DFT results

With r2SCAN, we obtain for tetragonal HgFr2F4 (space group I4/mmm, No. 139) an electron DOS effective mass of 0.52 mₑ, a conduction-band effective DOS at 300 K of 9.5e+18 per cm³, an energy distance from the lowest conduction band to the next of 3.47 eV, a hole eff. mass of 1.6 mₑ, a hole DOS mass mdh of 4.0 mₑ and an effective density of states in the valence band at 300 K of 2e+20 per cm³.

Calculations on monoclinic Cu3Pt4Ni2 (space group C2/m, No. 12) with r2SCAN yield a C11 of 307 GPa, a C12 of 183 GPa, a C13 of 137 GPa, a C22 of 279 GPa, a C23 of 183 GPa and a C33 of 316 GPa.

With r2SCAN, we obtain for rhombohedral Sn2InPd4Ca (space group R-3m, No. 166) an abs(CQ) for In of 73.7 MHz, a frequency of the uppermost In NQR line of 12.3 MHz, an EFG tensor eigenvalue Vzz for Sn of 6.65 ×10²¹ V/m² and an EFG asymmetry (Sn) of 0.00.

Calculations on orthorhombic AuNb2Ta (space group Cmmm, No. 65) with r2SCAN yield a dNN(Au–Au) of 2.80 angstrom, a dNN(Nb–Nb) of 2.80 angstrom and a dNN(Ta–Ta) of 2.80 angstrom.

Calculations on MgAu2Zn4 (space group R-3m) with r2SCAN yield a density of states at the Fermi level of 0.26 per eV per atom.

Calculations on trigonal TiHfN (space group P3m1, No. 156) with r2SCAN yield an unscreened Drude plasma frequency ħω_p of 3.86 eV, a lowest bare plasma energy over all polarisations of 3.80 eV, a lowest bulk plasmon energy of 15.45 eV, a percentage of solar radiation absorbed by an opaque slab of 50 %, a VLT (10 nm film) of 29 % and a hyperbolic bandwidth of 0.00 eV.

Calculations on Ba2CuMn(P2O7)2 (space group P1) with r²SCAN+U yield an electron DOS effective mass of 17 mₑ, a conduction-band effective DOS at 300 K of 1.7e+21 per cm³, a spacing of the two lowest conduction bands in the spin channel of the CBM of 3.55 eV, a hole DOS mass mdh of 19 mₑ, an effective density of states in the valence band at 300 K of 2e+21 per cm³ and an E(VB) − E(VB−1) in the spin channel of the valence-band maximum of 0.92 eV.

With r2SCAN, we obtain for YRu3Si2 (space group P6/mmm) a site-projected magnetic moment of Y of -0.07 μ_B and a site-projected magnetic moment of Ru of 0.34 μ_B.